Crystal & Case & Method & Remark & Overall reaction energy, normalized per atom removed [eV] \\
\hline
amorphous-state AlF3 & reaction Al* + 3 F* + 3 Ga(NMe2)3(g) → Al vacancy + Al(NMe2)3(g) + 3 GaF(NMe2)2(g) at a top Al atom (originally bonded to 5 F), 1.39 nm² cell & r2SCAN+rVV10 & this method missed its lab check on which materials etch; one site of one small amorphous model & 5.36 \\
fluorinated α-Al2O3(0001), θ(F) = 15.3 nm⁻² & reaction Al* + 3 F* + 2 Ga(NMe2)3(g) → Al vacancy + AlF(NMe2)2(g) + 2 GaF(NMe2)2(g) at a top Al atom (originally bonded to 3 O and 3 F), 1.37 nm² cell & ωB97M-V//r2SCAN+rVV10 & r2SCAN+rVV10 missed its lab check on which materials etch & 5.23 \\